| Crystal | Space group | Method | Result |
|---|---|---|---|
| LiCs$_2$SbBr$_6$ | P4/mmm, tetragonal | DFT-LDA | cell volume per atom 32.1 Å^3/atom |
| Ni$_4$Y$_3$Ge$_6$ | P2$_1$/m, monoclinic | DFT (PBE) | highest spin magnetic moment among all atomic sites 0.000 μB |